Calculated properties

crystal	space group	method	calculated band gap [eV]
potassium telluride	P4/nmm, no. 129	GLLB-SC	4.57
Ca2Mg2AsSe2Cl	Imm2	MVS	2.65